We ran r2SCAN+rVV10 on a (110)-oriented rutile TiO$_{2}$ surface (P4$_{2}$/mnm) (12.9 Å slab) and found that its CBM depth below vacuum is 5.25 eV. Measurements on TiO2 (rutile, P42/mnm) find an electron affinity of 3.9 eV (approximate).

We ran PBE on a sheet of W2MoS3Se3 (remark: doubtful) and found that its CBM depth below vacuum is 3.54 eV.

When a (101)-oriented KInTe$_{2}$ surface (I4/mcm) (5.7 Å slab) is calculated with PBE, the CBM depth below vacuum is 2.67 eV.

When a (110)-oriented R-Nb$_{2}$O$_{5}$ surface (7.3 Å slab) is calculated with LAK, the CBM depth below vacuum is 3.88 eV. In experiments on Nb2O5 (phase not stated), the electron affinity is 4.33 eV.

We ran r2SCAN+D4 on a 2D sheet of ordered InSe$_{0.75}$S$_{0.25}$ (C2/m) (2L) and found that its CBM depth below vacuum is 4.38 eV.

When a (10$\bar{1}$0)-oriented wurtzite Si$_{0.5}$Ge$_{0.5}$ surface (d$_{slab}$ = 10.2 Å, hydrogen termination) is calculated with SCAN, the CBM depth below vacuum is 3.56 eV.

When a (10$\bar{1}$0)-oriented 2H-SiC surface (d$_{slab}$ = 5.4 Å, hydrogen termination) is calculated with r²SCAN, the CBM depth below vacuum is 1.40 eV.

We ran PBEsol on a (010)-oriented SnGe$_{2}$SeTe$_{2}$ surface (Cm) (8.3 Å slab) and found that its CBM depth below vacuum is 4.10 eV.

We ran r²SCAN on a 2D sheet of Sb$_{2}$Te$_{3}$ (R$\bar{3}$m) (3L) and found that its CBM depth below vacuum is 4.23 eV.

We ran PBEsol on a (10$\bar{1}$0)-oriented WZ InAs surface (7.4 Å slab) and found that its CBM depth below vacuum is 4.12 eV. In the lab, InAs (cubic, F-43m) shows an electron affinity of 4.9 eV.

We ran PBEsol on a (11$\bar{2}$0)-oriented NaSbTe$_{2}$ surface (P3m1) (13.0 Å slab) (remark: doubtful: the cells may differ in a second way, such as a distortion that only some of them made, so their differences needn't come from the stated change) and found that its CBM depth below vacuum is 4.38 eV.

We ran PBEsol on a (11$\bar{2}$0)-oriented Sr$_{2}$NI surface (R$\bar{3}$m) (7.9 Å slab) and found that its CBM depth below vacuum is 1.89 eV.